Simulation summary

According to LAK, TiSnO4 in P21/c (remark: doubtful: it includes the strain energy of another functional's geometry) has an enthalpy of mixing ΔH<sub>mix</sub> from the Pa-3 end members SnO<sub>2</sub> and TiO<sub>2</sub> of 7.243 meV per atom.